Simulation summary

crystal	system	functional	remark	result
(110) surface of rock salt (Fm-3m) GaN	Δμ_w = -1.5 eV relative to an isolated H2O molecule at 0 K, most stable of the terminations sampled	r2SCAN+rVV10	this method missed its lab check	E_surf 0.030 J m⁻²
(0001) surface of hexagonal (P-3m1) La2O3	Δμ_w = -1.0 eV relative to an isolated H2O molecule at 0 K, most stable of the terminations sampled	r2SCAN+rVV10	not checked against measurements	E_surf 0.97 J m⁻²; H2O coverage 0 H2O per nm²